Simulation summary

Q: What does EAM (force field) give for Zr2PdCu3Al2 [P3m1] (remark: without LO-TO splitting)?
A: The top optical phonon is 291 cm⁻¹.

Task: estimate the rVV10 result for C7H9NO2S [P1] (at 2 GPa) (remark: doubtful: the cell isn't fully relaxed; without LO-TO splitting).
Answer: top optical phonon 3399 cm⁻¹

Q: What does r2SCAN give for C15 PuAl2 (remark: not the ground state; doubtful; without LO-TO splitting)?
A: The top optical phonon is 402 cm⁻¹.

Q: What does MACE-MPA-0 (machine-learned potential) give for Ba4TiRuO8 [#65] (remark: without LO-TO splitting)?
A: The top optical phonon is 635 cm⁻¹.

Q: What does SG4 give for Ba4SbTe2Cl [#139] (remark: without LO-TO splitting)?
A: The top optical phonon is 112 cm⁻¹.

Q: What does MACE-MPA-0 (machine-learned potential) give for MnCu2Ga [#123] (remark: not the ground state; without LO-TO splitting)?
A: The top optical phonon is 219 cm⁻¹.

Q: What does MACE-MPA-0 (machine-learned potential) give for Lu4ZrSn3O14 [R-3m] (remark: without LO-TO splitting)?
A: The top optical phonon is 741 cm⁻¹.

Task: estimate the PET-OMat-S (machine-learned potential) result for MgNi6As4 [P-6m2] (remark: without LO-TO splitting).
Answer: top optical phonon 279 cm⁻¹

Task: estimate the PET-OMat-S (machine-learned potential) result for Sn2Ge3S2Se3 [#160] (remark: without LO-TO splitting).
Answer: top optical phonon 256 cm⁻¹

Q: What does PBEsol give for ordered In0.5Al0.5S [#122] (remark: without LO-TO splitting)?
A: The top optical phonon is 452 cm⁻¹.

Task: estimate the PET-OMAD-S+D3(BJ) (machine-learned potential) result for ordered RhAl0.625Ga0.375 [#146] (remark: without LO-TO splitting).
Answer: top optical phonon 378 cm⁻¹

Task: estimate the SevenNet-0 (machine-learned potential) result for FeTi2Si2 [#127] (remark: without LO-TO splitting).
Answer: top optical phonon 452 cm⁻¹

Q: What does PET-OMat-S (machine-learned potential) give for LiTmS2 [#166] (remark: without LO-TO splitting)?
A: The top optical phonon is 281 cm⁻¹.

Task: estimate the PBEsol result for LaSn [#221] (remark: without LO-TO splitting).
Answer: top optical phonon 110 cm⁻¹

Task: estimate the rVV10 result for C10H4Br2N4S4 [#14] (at a pressure of 4 GPa) (remark: without LO-TO splitting).
Answer: top optical phonon 3195 cm⁻¹

Q: What does MACE-MPA-0 (machine-learned potential) give for Mg3Hg3Se5Te [P3m1] (remark: without LO-TO splitting)?
A: The top optical phonon is 275 cm⁻¹.

Task: estimate the MACE-MPA-0 (machine-learned potential) result for Mo5Ni6Al [#71] (remark: without LO-TO splitting).
Answer: top optical phonon 275 cm⁻¹

Task: estimate the PET-OMAD-S (machine-learned potential) result for Cu4B4TeSSe6 [#1] (remark: without LO-TO splitting).
Answer: top optical phonon 617 cm⁻¹

Q: What does PBEsol give for Ti6C2O [P42/mnm] (remark: without LO-TO splitting)?
A: The top optical phonon is 703 cm⁻¹.

Q: What does SevenNet-l3i5 (machine-learned potential) give for TiMoCo10 [R-3] (remark: without LO-TO splitting)?
A: The top optical phonon is 294 cm⁻¹.

Task: estimate the MACE-MPA-0 (machine-learned potential) result for LiBeP [P63/mmc] (remark: without LO-TO splitting).
Answer: top optical phonon 626 cm⁻¹

Q: What does PET-OMAD-S (machine-learned potential) give for TiV2C2 [#166] (remark: without LO-TO splitting)?
A: The top optical phonon is 670 cm⁻¹.

Task: estimate the MACE-MPA-0 (machine-learned potential) result for La3Ag2NiSn3 [#189] (remark: without LO-TO splitting).
Answer: top optical phonon 147 cm⁻¹

Task: estimate the Stillinger-Weber (force field) result for Cd3Hg2Se4Te [#160] (remark: without LO-TO splitting).
Answer: top optical phonon 251 cm⁻¹

Q: What does PET-OMat-S+D3(BJ) (machine-learned potential) give for NaBaCdSb [#216] (remark: without LO-TO splitting)?
A: The top optical phonon is 125 cm⁻¹.

Task: estimate the N12 result for BeTiIrAl [#216] (remark: without LO-TO splitting).
Answer: top optical phonon 531 cm⁻¹

Q: What does PET-OMat-S+D3(BJ) (machine-learned potential) give for CdZn6S7 [R3m] (remark: without LO-TO splitting)?
A: The top optical phonon is 348 cm⁻¹.

Task: estimate the LDA result for NaTaO2 [#194] (remark: without LO-TO splitting).
Answer: top optical phonon 676 cm⁻¹

Task: estimate the SevenNet-l3i5 (machine-learned potential) result for Y2ScAlO6 [#148] (remark: without LO-TO splitting).
Answer: top optical phonon 688 cm⁻¹

Q: What does HSE06 give for RuCoPt2Al6 [#156] (remark: without LO-TO splitting)?
A: The top optical phonon is 399 cm⁻¹.

Task: estimate the PET-OMat-S (machine-learned potential) result for FeRh4AgGa2 [P4/mmm] (remark: without LO-TO splitting).
Answer: top optical phonon 243 cm⁻¹

Q: What does PBEsol give for ScRhSn [#62] (remark: without LO-TO splitting)?
A: The top optical phonon is 250 cm⁻¹.